Relaxed structures from a DFT study of interstitial C in MgZn7Se8 (F-43m)

They can include metastable forms and reference structures, such as a clean host or a free molecule. Learned potentials proposed many of the starting structures, and made any amorphous part.

A periodic cell (CMg4Se32Zn28, charge +2), relaxed in r2SCAN:
65
Lattice="0 11.4043 0 -11.4043 0 0 0 0 11.4043" pbc="T T T"
Zn -5.732 0.002 0.008
Zn -8.525 2.842 0.032
Zn -2.895 8.562 0.025
Se -10.017 7.159 1.326
Se -1.455 4.252 1.406
Se -7.129 9.977 1.427
Se -1.495 9.972 1.431
Se -9.933 1.458 1.454
Se -4.304 1.454 1.455
Se -7.149 4.288 1.473
Se -4.255 7.158 1.503
Zn -8.716 5.676 2.742
Zn -2.634 5.876 2.745
Zn -11.333 8.653 2.747
Zn -8.528 0.031 2.841
Zn -5.814 2.814 2.816
Zn -0.027 2.814 2.821
Zn -2.898 11.378 2.84
Zn -5.741 8.536 2.865
Se -7.453 7.268 4.135
Se -1.458 1.408 4.248
Se -9.984 4.2 4.201
Se -1.279 7.218 4.183
Se -4.255 9.898 4.245
Se -10.016 10.073 4.242
Se -7.15 1.472 4.286
Se -3.951 4.468 4.492
Zn -2.638 8.649 5.528
Mg -5.658 0.002 5.701
Zn -8.705 2.745 5.677
Mg -11.335 5.705 5.695
Zn -6.641 5.713 5.676
C -4.721 5.702 5.674
Zn -8.717 8.658 5.727
Zn -0.054 11.395 5.695
Zn -2.622 2.744 5.885
Se -3.96 6.883 6.91
Se -7.152 9.933 7.112
Se -10.012 1.328 7.151
Se -4.246 1.499 7.161
Se -7.423 4.155 7.249
Se -1.259 4.185 7.214
Se -9.986 7.202 7.202
Se -1.46 9.988 7.152
Zn -5.733 2.857 8.544
Zn -2.894 0.013 8.571
Zn -5.837 8.606 8.609
Zn -0.028 8.581 8.589
Zn -8.526 11.372 8.562
Zn -11.324 2.745 8.655
Zn -2.622 5.517 8.652
Zn -8.709 5.727 8.655
Se -4.247 4.244 9.9
Se -7.155 7.113 9.934
Se -9.933 9.946 9.943
Se -7.127 1.427 9.976
Se -1.495 1.434 9.968
Se -1.462 7.154 9.988
Se -4.307 9.951 9.955
Se -10.011 4.249 10.07
Mg -11.394 0.001 11.4
Zn -2.895 2.833 11.387
Mg -5.658 5.7 11.402
Zn -0.053 5.709 11.398
Zn -8.528 8.563 11.374

A periodic cell (CMg4Se32Zn28, charge +2, atomic moments summing to 1.3 μB), relaxed in r2SCAN with forces of up to 0.11 eV/Å left:
65
Lattice="0 11.4043 0 -11.4043 0 0 0 0 11.4043" pbc="T T T"
Zn -5.727 0.005 0.018
Zn -8.545 2.842 0.023
Zn -8.559 8.563 0.002
Zn -2.876 8.553 0.026
Se -4.277 1.437 1.433
Se -1.435 4.258 1.403
Se -10.012 7.148 1.364
Se -7.131 9.98 1.425
Se -1.484 9.976 1.425
Se -9.932 1.459 1.459
Se -7.165 4.295 1.454
Se -4.247 7.164 1.482
Zn -5.934 2.665 2.668
Zn -8.55 0.007 2.841
Zn -0.017 2.82 2.822
Zn -8.689 5.68 2.786
Zn -2.686 5.831 2.757
Zn -11.359 8.64 2.763
Zn -5.695 8.568 2.836
Zn -2.873 11.378 2.847
Se -1.439 1.407 4.25
Se -9.983 4.215 4.217
Se -7.35 7.241 4.161
Se -1.316 7.212 4.175
Se -4.246 9.922 4.237
Se -7.176 1.452 4.287
Se -10.004 10.039 4.252
Se -3.972 4.442 4.428
Zn -2.681 8.633 5.553
Mg -5.656 0.003 5.699
Zn -8.692 2.776 5.682
Mg -11.38 5.705 5.696
Zn -6.542 5.691 5.709
C -4.557 5.685 5.678
Zn -8.688 8.613 5.724
Zn -0.035 11.395 5.693
Zn -2.688 2.76 5.826
Se -3.965 6.933 6.915
Se -7.169 9.952 7.115
Se -1.442 9.991 7.141
Se -10.012 1.356 7.152
Se -4.249 1.49 7.162
Se -1.321 4.185 7.205
Se -9.986 7.187 7.187
Se -7.358 4.15 7.253
Zn -2.879 0.019 8.543
Zn -11.361 2.764 8.636
Zn -5.704 2.821 8.585
Zn -2.687 5.565 8.629
Zn -8.694 5.723 8.621
Zn -0.023 8.579 8.583
Zn -8.554 11.384 8.566
Zn -5.956 8.767 8.775
Se -4.247 4.242 9.915
Se -9.938 9.942 9.947
Se -7.138 1.418 9.987
Se -1.493 1.432 9.965
Se -10.008 4.25 10.043
Se -7.183 7.118 9.955
Se -1.45 7.15 9.988
Se -4.282 9.984 9.981
Mg -11.389 0.006 11.399
Zn -2.876 2.853 11.38
Mg -5.656 5.706 11.398
Zn -0.036 5.711 11.398

A periodic cell (CMg4Se32Zn28, charge +4), relaxed in r2SCAN:
65
Lattice="0 11.4043 0 -11.4043 0 0 0 0 11.4043" pbc="T T T"
Zn -2.838 8.517 0
Se -9.894 1.429 1.422
Se -7.138 4.242 1.421
Se -9.958 7.119 1.429
Se -4.233 7.151 1.432
Se -1.424 9.899 1.418
Se -7.125 9.958 1.435
Se -3.935 1.663 1.646
Se -1.65 3.943 1.656
C -2.435 2.437 2.431
Zn -8.523 0.004 2.84
Zn -8.485 5.716 2.819
Zn -5.717 8.495 2.825
Zn -0.002 8.52 2.831
Zn -10.989 2.906 2.887
Zn -2.887 10.979 2.903
Zn -5.868 3.041 3.042
Zn -3.038 5.846 3.037
Se -1.651 1.657 3.93
Se -7.154 1.434 4.238
Se -1.431 7.152 4.227
Se -9.945 9.947 4.217
Se -9.831 4.328 4.309
Se -7.14 7.144 4.263
Se -4.323 9.838 4.323
Se -4.39 4.383 4.385
Zn -8.509 2.825 5.716
Mg -11.378 5.741 5.722
Zn -8.535 8.532 5.715
Zn -2.828 8.486 5.716
Mg -5.737 11.391 5.732
Zn -5.809 5.81 5.806
Zn -3.044 3.038 5.86
Zn -11.035 11.031 6.019
Se -9.964 1.431 7.121
Se -4.242 1.433 7.149
Se -1.425 4.242 7.134
Se -7.141 4.266 7.131
Se -4.268 7.141 7.14
Se -1.434 9.956 7.117
Se -9.937 7.184 7.181
Se -7.181 9.938 7.177
Zn -5.725 2.829 8.499
Zn -0.01 2.842 8.52
Zn -8.533 5.711 8.527
Zn -2.822 5.71 8.485
Zn -5.718 8.534 8.533
Zn -2.842 11.402 8.516
Zn -11.386 8.56 8.563
Zn -8.563 11.383 8.557
Se -4.315 4.324 9.83
Se -1.431 1.426 9.892
Se -9.944 4.223 9.938
Se -7.185 7.183 9.931
Se -4.217 9.946 9.943
Se -7.123 1.432 9.957
Se -1.434 7.118 9.953
Se -9.956 9.958 9.953
Zn -2.919 2.877 10.989
Zn -11.032 6.019 11.028
Zn -6.025 11.026 11.03
Mg -11.4 0.005 11.397
Zn -8.521 2.841 11.402
Mg -5.726 5.741 11.375
Zn -8.567 8.558 11.383

A periodic cell (CMg4Se32Zn28), relaxed in r2SCAN:
65
Lattice="0 11.4043 0 -11.4043 0 0 0 0 11.4043" pbc="T T T"
Zn -2.753 2.893 0.05
Zn -0.036 5.736 0.001
Zn -8.513 8.65 0.046
Zn -5.666 11.369 0.004
Se -9.958 1.443 1.335
Se -7.081 4.324 1.305
Se -4.17 1.376 1.357
Se -10.03 7.235 1.353
Se -1.381 4.319 1.503
Se -4.203 7.204 1.468
Se -7.089 10.025 1.499
Se -1.441 9.964 1.47
Zn -5.544 2.897 2.607
Zn -8.502 5.868 2.604
Zn -8.634 0.026 2.796
Zn -11.377 2.77 2.791
Zn -2.872 5.744 2.905
Zn -5.661 8.543 2.898
Zn -0.02 8.575 2.886
Zn -2.827 11.387 2.889
Se -9.701 4.18 3.949
Se -7.238 1.714 3.961
Se -4.311 4.248 4.232
Se -7.152 7.098 4.23
Se -1.396 1.449 4.285
Se -1.412 7.146 4.285
Se -9.959 10.005 4.283
Se -4.26 9.997 4.286
C -8.037 3.389 4.764
Zn -6.59 4.82 5.081
Mg -5.802 0.166 5.599
Mg -11.242 5.608 5.598
Zn -11.389 0.014 5.693
Zn -2.864 2.886 5.693
Zn -8.519 8.542 5.689
Zn -2.881 8.527 5.792
Zn -8.511 2.902 6.588
Se -4.326 7.075 7.035
Se -4.263 1.487 7.133
Se -1.398 4.273 7.093
Se -9.905 7.134 7.134
Se -7.125 9.998 7.09
Se -1.398 10 7.119
Se -10.059 1.33 7.339
Se -6.94 4.457 7.555
Zn -2.843 5.807 8.44
Zn -5.594 8.555 8.442
Zn -2.862 0.009 8.516
Zn -11.383 8.537 8.517
Zn -0.058 2.913 8.611
Zn -8.468 11.336 8.617
Zn -5.54 2.841 8.724
Zn -8.562 5.844 8.73
Se -1.49 1.474 9.931
Se -9.925 9.916 9.929
Se -7.071 1.41 10.01
Se -9.998 4.317 10.011
Se -4.067 4.292 9.98
Se -1.414 7.154 9.954
Se -7.115 7.333 9.978
Se -4.251 9.988 9.955
Mg -5.609 5.794 11.293
Mg -0.028 11.374 11.325
Zn -8.517 2.881 11.367
Zn -2.82 8.583 11.395

A periodic cell (CMg4Se32Zn28, atomic moments summing to 1.2 μB), relaxed in r2SCAN:
65
Lattice="0 11.4043 0 -11.4043 0 0 0 0 11.4043" pbc="T T T"
Se -4.255 1.377 1.316
Se -7.254 4.297 1.334
Se -1.38 4.256 1.32
Se -4.289 7.255 1.344
Se -9.995 7.149 1.408
Se -7.149 9.994 1.408
Se -1.452 9.962 1.447
Se -9.961 1.457 1.45
Zn -5.635 2.964 2.581
Zn -2.97 5.629 2.59
Zn -8.523 0.046 2.849
Zn -2.881 0 2.815
Zn -0.008 2.876 2.82
Zn -8.584 5.699 2.817
Zn -0.048 8.524 2.85
Zn -5.708 8.579 2.819
C -4.326 4.306 3.243
Se -7.072 1.572 4.13
Se -1.569 7.088 4.138
Se -1.436 1.435 4.25
Se -9.962 4.258 4.222
Se -7.138 7.137 4.242
Se -9.983 9.987 4.227
Se -4.26 9.961 4.218
Se -4.222 4.353 5.065
Mg -5.72 0.056 5.638
Zn -8.524 2.856 5.63
Mg -0.058 5.719 5.642
Zn -2.878 8.52 5.639
Zn -8.579 8.571 5.662
Zn -11.399 11.392 5.662
Zn -2.661 2.663 5.948
Zn -5.916 5.91 5.946
Se -9.961 1.433 7.057
Se -9.981 7.178 7.103
Se -7.18 9.981 7.098
Se -1.436 9.96 7.056
Se -4.271 1.395 7.23
Se -7.221 4.276 7.19
Se -1.385 4.263 7.241
Se -4.292 7.227 7.203
Zn -8.577 0.002 8.509
Zn -0.012 8.571 8.511
Zn -2.828 11.347 8.544
Zn -11.347 2.821 8.555
Zn -5.731 2.856 8.576
Zn -8.644 5.733 8.559
Zn -2.869 5.719 8.574
Zn -5.74 8.648 8.564
Se -1.433 1.427 9.892
Se -4.255 4.248 9.936
Se -7.214 7.213 9.885
Se -9.955 9.951 9.902
Se -7.164 1.415 9.956
Se -9.996 4.276 9.971
Se -1.421 7.161 9.953
Se -4.277 10 9.969
Zn -2.824 2.818 11.34
Mg -5.744 5.751 11.337
Zn -8.599 2.835 11.369
Zn -11.398 5.731 11.366
Zn -8.581 8.575 11.39
Zn -2.831 8.601 11.368
Mg -11.396 11.399 11.386
Zn -5.732 11.39 11.367

A periodic cell (CMg4Se32Zn28, charge +1, atomic moments summing to 0.7 μB), relaxed in r2SCAN with forces of up to 0.20 eV/Å left:
65
Lattice="0 11.4043 0 -11.4043 0 0 0 0 11.4043" pbc="T T T"
Mg -0.021 0.001 0.033
Zn -5.68 0.036 0.078
Zn -2.871 2.853 0.076
Zn -11.38 5.73 0.074
Zn -8.572 8.573 0.058
Zn -2.812 8.6 0.063
Se -6.915 3.99 0.515
Se -9.937 1.474 1.488
Se -4.331 1.514 1.531
Se -1.419 4.3 1.456
Se -9.879 7.072 1.496
Se -4.207 7.207 1.542
Se -7.115 9.993 1.454
Se -1.433 9.962 1.523
C -7.041 4.385 2.229
Zn -2.861 0.036 2.877
Zn -0.007 2.886 2.883
Zn -2.799 5.728 2.903
Zn -11.351 8.537 2.877
Zn -5.704 8.596 2.912
Zn -8.522 11.402 2.881
Zn -8.395 5.669 2.989
Zn -5.729 3.018 3.075
Se -1.408 1.444 4.291
Se -7.175 1.488 4.283
Se -9.919 4.246 4.263
Se -1.43 7.202 4.278
Se -9.968 10.008 4.295
Se -4.221 9.973 4.273
Se -4.204 4.362 4.382
Se -7.077 7.188 4.37
Mg -5.664 0.045 5.713
Zn -0.007 0.013 5.725
Zn -8.583 2.845 5.748
Zn -2.817 2.851 5.732
Mg -11.354 5.748 5.703
Zn -8.559 8.591 5.731
Zn -2.83 8.589 5.734
Zn -5.662 5.764 5.794
Se -7.124 4.289 7.133
Se -1.421 4.27 7.13
Se -7.133 9.973 7.138
Se -9.988 1.424 7.16
Se -4.207 1.48 7.19
Se -9.933 7.205 7.191
Se -4.237 7.191 7.198
Se -1.416 10.005 7.161
Zn -0.056 2.844 8.529
Zn -5.694 2.872 8.524
Zn -8.534 5.721 8.53
Zn -2.751 5.746 8.53
Zn -8.585 11.328 8.511
Zn -2.832 0.016 8.595
Zn -5.681 8.648 8.573
Zn -0.005 8.577 8.587
Se -7.11 1.344 9.892
Se -4.149 4.242 9.885
Se -10.041 4.322 9.916
Se -7.189 7.242 9.914
Se -1.467 1.492 9.994
Se -1.398 7.156 10.041
Se -9.951 9.954 9.986
Se -4.254 10.022 10.044
Zn -8.909 2.526 11.016
Mg -5.37 6.054 11.106

A periodic cell (CMg4Se32Zn28, charge +3, atomic moments summing to 0.6 μB), relaxed in r2SCAN:
65
Lattice="0 11.4043 0 -11.4043 0 0 0 0 11.4043" pbc="T T T"
Mg -0.002 0.013 -0.001
Zn -8.518 2.856 0.018
Zn -2.854 8.518 0.023
Se -9.895 1.435 1.423
Se -7.136 4.245 1.438
Se -9.968 7.123 1.436
Se -1.422 9.898 1.42
Se -7.131 9.965 1.438
Se -4.242 7.151 1.45
Se -3.987 1.652 1.646
Se -1.665 3.985 1.666
C -2.43 2.417 2.425
Zn -8.5 5.699 2.823
Zn -5.71 8.507 2.833
Zn -8.522 0.024 2.853
Zn -11.06 2.88 2.884
Zn -0.025 8.516 2.851
Zn -2.883 11.04 2.88
Zn -5.77 2.962 2.96
Zn -2.965 5.768 2.963
Se -1.655 1.647 3.981
Se -7.149 1.455 4.24
Se -1.454 7.152 4.241
Se -9.944 9.946 4.22
Se -9.865 4.313 4.295
Se -7.137 7.136 4.26
Se -4.315 9.868 4.309
Se -4.365 4.365 4.363
Mg -5.729 0.003 5.728
Zn -8.514 2.84 5.699
Mg -11.392 5.736 5.72
Zn -8.529 8.53 5.708
Zn -2.844 8.505 5.707
Zn -2.963 2.96 5.767
Zn -5.776 5.773 5.769
Zn -11.053 11.046 6.009
Se -9.965 1.442 7.121
Se -4.244 1.456 7.149
Se -1.441 4.243 7.134
Se -7.138 4.268 7.132
Se -4.267 7.133 7.136
Se -1.446 9.965 7.127
Se -9.941 7.187 7.176
Se -7.178 9.944 7.173
Zn -2.857 0.023 8.521
Zn -5.708 2.844 8.51
Zn -0.023 2.855 8.518
Zn -8.533 5.714 8.525
Zn -2.826 5.696 8.497
Zn -5.714 8.531 8.527
Zn -11.392 8.563 8.567
Zn -8.565 11.389 8.558
Se -1.429 1.433 9.894
Se -9.941 4.228 9.938
Se -4.298 4.313 9.862
Se -7.183 7.185 9.934
Se -4.223 9.944 9.941
Se -7.126 1.441 9.96
Se -1.443 7.126 9.961
Se -9.957 9.96 9.954
Zn -6.011 11.046 11.048
Zn -2.891 2.876 11.057
Zn -11.059 6.001 11.051
Mg -5.723 5.737 11.388
Zn -8.572 8.559 11.389

A periodic cell (CMg4Se32Zn28, charge -2), relaxed in r2SCAN with forces of up to 0.19 eV/Å left:
65
Lattice="0 11.4043 0 -11.4043 0 0 0 0 11.4043" pbc="T T T"
Mg -5.671 5.737 0.093
Zn -0.053 5.667 0.089
Zn -2.886 8.573 0.107
Zn -2.947 2.887 0.165
Se -4.399 1.171 1.175
Se -7.346 4.312 1.363
Se -10.015 7.162 1.444
Se -7.193 9.941 1.431
Se -10.02 1.472 1.451
Se -1.492 4.36 1.522
Se -1.514 10.033 1.513
Se -4.21 7.151 1.595
Zn -6.172 2.605 2.553
Zn -0.025 8.636 2.827
Zn -8.694 11.343 2.818
Zn -2.929 0.188 2.929
Zn -0.11 2.849 2.885
Zn -8.616 5.746 2.905
Zn -5.732 8.555 2.889
Se -4.157 3.15 3.438
Zn -2.971 5.778 3.389
Se -7.416 1.405 4.247
Se -10.018 4.286 4.268
Se -7.107 7.088 4.316
Se -9.985 9.945 4.314
Se -4.27 10 4.263
Se -1.427 1.481 4.397
Se -1.373 7.357 4.355
C -3.927 4.653 4.682
Zn -5.448 5.538 5.513
Mg -5.628 0.243 5.614
Zn -0.006 0.034 5.677
Zn -8.643 2.907 5.749
Zn -8.476 8.58 5.721
Mg -11.391 5.802 5.763
Zn -2.874 8.646 5.793
Zn -2.99 3.496 5.948
Se -7.124 4.305 7.086
Se -4.262 7.141 7.142
Se -7.077 10.048 7.101
Se -10.003 1.432 7.173
Se -4.184 1.621 7.173
Se -9.883 7.233 7.217
Se -1.42 10.055 7.194
Se -1.302 4.398 7.391
Zn -5.715 8.536 8.483
Zn -8.54 11.395 8.516
Zn -2.887 0.087 8.581
Zn -5.736 2.891 8.561
Zn -8.519 5.684 8.556
Zn -0.02 8.577 8.587
Zn -11.392 2.822 8.657
Zn -2.86 5.803 8.659
Se -4.266 9.902 9.905
Se -7.169 1.431 9.957
Se -1.51 1.514 10.022
Se -9.995 4.317 9.995
Se -4.266 4.277 9.993
Se -7.139 7.167 9.957
Se -9.936 9.97 9.952
Se -1.413 7.195 10.077
Zn -5.811 11.214 11.237
Zn -8.651 2.831 11.361
Zn -8.583 8.518 11.395
Mg -0.051 11.4 11.397

A periodic cell (CMg4Se32Zn28, charge -1, atomic moments summing to 0.6 μB), relaxed in r2SCAN with forces of up to 0.14 eV/Å left:
65
Lattice="0 11.4043 0 -11.4043 0 0 0 0 11.4043" pbc="T T T"
Zn -2.914 2.881 0.04
Zn -8.55 8.58 0.036
Zn -2.862 8.584 0.038
Zn -5.722 0.124 0.066
Zn -0.027 5.746 0.066
Mg -5.795 5.659 0.291
Se -6.95 3.396 0.539
Se -10.021 1.443 1.443
Se -4.292 1.522 1.538
Se -1.439 4.312 1.469
Se -9.918 7.111 1.462
Se -4.214 7.205 1.53
Se -1.444 9.937 1.502
Se -7.107 10.018 1.458
C -6.815 4.569 2.024
Zn -8.276 5.646 2.74
Zn -8.495 0.106 2.84
Zn -2.835 0.068 2.826
Zn -11.381 2.909 2.88
Zn -2.809 5.771 2.932
Zn -11.322 8.581 2.87
Zn -5.668 8.605 2.929
Zn -5.706 3.314 3.07
Se -7.096 1.561 4.233
Se -9.861 4.299 4.191
Se -1.39 1.454 4.289
Se -7.07 7.171 4.338
Se -1.388 7.234 4.292
Se -9.911 10.042 4.272
Se -4.192 10.014 4.28
Se -4.098 4.392 4.498
Zn -11.383 0.014 5.687
Mg -5.692 0.066 5.716
Zn -8.545 2.879 5.689
Mg -11.319 5.718 5.687
Zn -8.526 8.556 5.685
Zn -2.831 8.597 5.739
Zn -2.774 2.823 5.792
Zn -5.663 5.781 5.805
Se -9.982 1.444 7.113
Se -7.102 9.892 7.126
Se -4.231 1.495 7.216
Se -7.113 4.299 7.161
Se -1.414 4.292 7.155
Se -9.907 7.195 7.187
Se -4.231 7.203 7.212
Se -1.395 10.017 7.158
Zn -8.593 11.282 8.411
Zn -0.065 2.833 8.519
Zn -2.863 0.007 8.587
Zn -5.706 2.889 8.643
Zn -8.508 5.73 8.596
Zn -2.813 5.714 8.585
Zn 0 8.546 8.58
Zn -5.689 8.569 8.659
Se -7.171 1.245 9.78
Se -10.126 4.36 9.875
Se -9.947 9.946 9.95
Se -1.487 1.487 9.973
Se -4.227 4.345 9.982
Se -1.426 7.169 10.023
Se -7.13 7.147 10.051
Se -4.278 10.036 10.053
Zn -8.941 2.649 11.031
Mg -0.049 11.377 11.397

A periodic cell (CMg4Se32Zn28, charge +4), relaxed in r2SCAN:
65
Lattice="0 11.4043 0 -11.4043 0 0 0 0 11.4043" pbc="T T T"
Mg -5.711 5.69 0.03
Se -4.333 1.47 1.361
Se -1.477 4.341 1.359
Se -9.988 7.156 1.371
Se -7.156 9.991 1.375
Se -7.235 4.225 1.455
Se -4.248 7.218 1.456
Se -1.196 10.337 1.746
Se -10.294 1.26 1.755
C -0.417 0.463 2.479
Zn -5.749 2.843 2.816
Zn -2.858 5.743 2.816
Zn -8.571 5.767 2.817
Zn -5.771 8.57 2.819
Zn -0.018 3.321 2.911
Zn -3.287 11.389 2.877
Zn -11.199 8.405 3.026
Zn -8.41 11.212 3.023
Se -1.233 1.263 3.954
Se -7.212 1.505 4.206
Se -4.319 4.313 4.189
Se -7.116 7.118 4.235
Se -1.504 7.211 4.194
Se -9.889 4.364 4.31
Se -4.343 9.885 4.303
Se -9.864 9.869 4.385
Mg -5.777 0.035 5.682
Zn -8.546 2.877 5.728
Zn -5.73 5.724 5.684
Mg -0.042 5.792 5.691
Zn -2.874 8.529 5.727
Zn -8.443 8.437 5.799
Zn -11.224 11.217 5.849
Zn -3.246 3.232 6.003
Se -4.273 1.446 7.136
Se -9.99 1.452 7.097
Se -7.121 4.285 7.114
Se -1.45 4.266 7.123
Se -4.284 7.118 7.117
Se -1.457 9.987 7.101
Se -9.952 7.15 7.166
Se -7.135 9.94 7.153
Zn -2.841 0.023 8.513
Zn -0.031 2.839 8.507
Zn -5.72 2.865 8.537
Zn -8.545 5.718 8.523
Zn -2.871 5.692 8.533
Zn -5.721 8.534 8.53
Zn -11.397 8.572 8.488
Zn -8.567 11.379 8.463
Se -7.157 1.395 9.917
Se -1.499 1.5 9.9
Se -4.259 4.247 9.936
Se -10.049 4.311 9.919
Se -7.138 7.131 9.932
Se -1.409 7.144 9.915
Se -9.882 9.891 9.863
Se -4.306 10.04 9.926
Zn -8.289 3.171 11.014
Zn -3.193 8.255 11.013
Mg -11.34 0.005 11.083
Zn -8.521 8.519 11.349
Zn -5.745 0.01 11.384
Zn -2.878 2.868 11.359
Zn -0.021 5.744 11.384

A periodic cell (CMg4Se32Zn28, charge +4), relaxed in r2SCAN:
65
Lattice="0 11.4043 0 -11.4043 0 0 0 0 11.4043" pbc="T T T"
Zn -8.556 2.863 0.024
Zn -2.836 8.571 0.021
Se -9.92 1.439 1.424
Se -7.178 4.281 1.418
Se -4.264 7.202 1.414
Se -1.427 9.942 1.43
Se -9.971 7.141 1.45
Se -7.147 9.966 1.454
Se -4.011 1.704 1.7
Se -1.706 4.005 1.706
Zn -8.57 0.018 2.842
Zn -8.55 5.682 2.832
Zn -5.684 8.55 2.837
Zn -0.024 8.562 2.838
Zn -11.145 2.852 2.863
Zn -5.977 2.855 2.86
C -2.861 2.854 2.861
Zn -2.865 5.964 2.855
Zn -2.86 11.146 2.866
Se -1.7 1.705 4.014
Se -4.013 4.009 4.017
Se -7.129 7.131 4.234
Se -9.964 9.961 4.244
Se -7.203 1.42 4.271
Se -9.904 4.282 4.269
Se -1.425 7.198 4.261
Se -4.28 9.903 4.277
Zn -8.563 2.841 5.683
Mg -11.382 5.726 5.707
Zn -8.542 8.54 5.707
Zn -2.847 8.544 5.685
Mg -5.721 11.385 5.714
Zn -2.858 2.85 5.984
Zn -6.033 6.026 6.031
Zn -11.057 11.046 6.048
Se -9.975 1.453 7.139
Se -7.134 4.232 7.131
Se -4.239 7.129 7.134
Se -1.46 9.967 7.143
Se -4.28 1.417 7.197
Se -1.419 4.281 7.182
Se -9.932 7.17 7.162
Se -7.169 9.934 7.163
Zn -8.547 5.711 8.537
Zn -11.389 8.547 8.549
Zn -5.714 8.543 8.54
Zn -8.554 11.389 8.546
Zn -2.852 0.02 8.568
Zn -5.685 2.84 8.562
Zn -0.026 2.855 8.555
Zn -2.837 5.68 8.553
Se -1.427 1.435 9.919
Se -4.271 4.277 9.906
Se -7.171 7.17 9.926
Se -9.934 9.935 9.929
Se -7.148 1.457 9.969
Se -9.96 4.247 9.954
Se -1.454 7.145 9.966
Se -4.247 9.961 9.961
Zn -2.858 2.853 11.146
Zn -11.061 6.037 11.055
Zn -6.055 11.049 11.051
Mg -5.71 5.729 11.375
Zn -8.558 8.546 11.386
Mg -11.379 11.393 11.379

A periodic cell (CMg4Se32Zn28, charge +2), relaxed in r2SCAN with forces of up to 0.15 eV/Å left:
65
Lattice="0 11.4043 0 -11.4043 0 0 0 0 11.4043" pbc="T T T"
Zn -5.702 0.021 0.024
Zn -2.82 2.814 0.001
Mg -5.653 5.683 0.001
Zn -8.566 8.534 0.031
Mg -11.353 11.373 0.047
Zn -8.515 2.832 0.067
Se -4.224 1.379 1.427
Se -1.421 4.249 1.429
Se -9.996 7.111 1.394
Se -4.266 7.255 1.405
Se -7.142 9.999 1.418
Se -9.928 1.462 1.498
Se -7.12 4.252 1.483
Se -1.446 9.944 1.488
Zn -2.726 5.879 2.622
Zn -5.767 2.655 2.749
Zn -8.599 5.689 2.812
Zn -11.331 8.583 2.813
Zn -5.73 8.595 2.839
Zn -11.4 2.823 2.889
Zn -8.564 11.401 2.882
Zn -2.821 11.393 2.898
Se -4.733 4.665 3.916
Se -9.907 4.213 4.231
Se -1.317 7.086 4.163
Se -7.338 7.322 4.201
Se -7.139 1.423 4.284
Se -1.49 1.503 4.332
Se -4.237 9.904 4.265
Se -10.05 10.053 4.294
Zn -2.591 8.635 5.439
C -3.677 4.617 5.461
Mg -5.609 0.035 5.74
Zn -0.079 0.039 5.726
Zn -8.59 2.799 5.712
Mg -11.293 5.671 5.734
Zn -6.284 5.813 5.657
Zn -8.683 8.667 5.742
Zn -2.651 2.974 5.946
Se -3.917 6.152 6.542
Se -9.941 1.338 7.139
Se -1.452 9.922 7.139
Se -7.127 9.962 7.136
Se -4.183 1.522 7.184
Se -7.203 4.23 7.173
Se -9.921 7.191 7.196
Se -1.075 4.154 7.352
Zn -2.826 0.027 8.532
Zn -5.677 2.836 8.587
Zn -8.615 5.677 8.585
Zn -11.391 8.536 8.587
Zn -8.525 11.387 8.579
Zn -11.199 2.68 8.734
Zn -2.609 5.451 8.651
Zn -6.041 8.876 8.919
Se -7.116 1.43 9.992
Se -1.427 1.393 9.99
Se -4.208 4.212 9.963
Se -7.169 7.106 9.971
Se -1.445 7.137 9.975
Se -9.917 9.925 9.953
Se -4.251 10.018 9.975
Se -9.92 4.257 10.08
Zn -0.023 5.687 11.39
Zn -2.82 8.597 11.394

A periodic cell (CMg4Se32Zn28, charge +1, atomic moments summing to 0.7 μB), relaxed in r2SCAN with forces of up to 0.13 eV/Å left:
65
Lattice="0 11.4043 0 -11.4043 0 0 0 0 11.4043" pbc="T T T"
Se -4.323 1.469 1.35
Se -1.485 4.326 1.331
Se -9.914 1.427 1.367
Se -7.174 4.26 1.433
Se -9.977 7.13 1.412
Se -4.258 7.179 1.441
Se -1.425 9.923 1.371
Se -7.134 9.975 1.41
Zn -2.759 0.099 2.639
Zn -0.106 2.767 2.604
Zn -8.54 0.02 2.815
Zn -5.742 2.845 2.812
Zn -8.591 5.671 2.842
Zn -2.852 5.738 2.816
Zn -0.027 8.534 2.809
Zn -5.668 8.602 2.844
C -1.439 1.437 3.396
Se -10.04 4.161 4.138
Se -4.149 10.051 4.148
Se -7.175 1.47 4.214
Se -4.323 4.324 4.225
Se -7.137 7.149 4.219
Se -1.474 7.175 4.215
Se -9.962 9.96 4.229
Se -1.316 1.577 5.147
Mg -5.684 0.001 5.628
Zn -8.594 2.869 5.627
Mg 0 5.684 5.628
Zn -2.881 8.582 5.633
Zn -5.76 5.745 5.667
Zn -8.53 8.53 5.673
Zn -3.237 3.227 6.04
Zn -11.083 11.048 6.037
Se -7.175 4.293 7.069
Se -9.954 7.148 7.105
Se -4.303 7.168 7.069
Se -7.144 9.956 7.104
Se -9.914 1.434 7.183
Se -4.33 1.46 7.212
Se -1.474 4.345 7.223
Se -1.458 9.915 7.187
Zn -8.569 5.719 8.522
Zn -5.724 8.565 8.522
Zn -2.867 0.018 8.585
Zn -5.809 2.89 8.559
Zn -0.024 2.858 8.577
Zn -2.903 5.811 8.576
Zn -11.379 8.484 8.57
Zn -8.485 11.373 8.573
Se -1.483 1.48 9.937
Se -4.295 4.285 9.881
Se -7.173 7.171 9.901
Se -9.915 9.913 9.894
Se -7.138 1.431 9.984
Se -9.984 4.295 9.952
Se -1.435 7.145 9.987
Se -4.298 9.983 9.958
Zn -2.923 2.894 11.336
Mg -11.381 11.381 11.317
Zn -8.552 2.884 11.372
Zn -11.393 5.727 11.377
Mg -5.726 5.731 11.384
Zn -8.547 8.535 11.386
Zn -2.882 8.558 11.381
Zn -5.73 11.392 11.384
